LiBa$_2$Bi (Fm$\bar{3}$m) was studied in r²SCAN+rVV10, where its bulk modulus equals 22 GPa.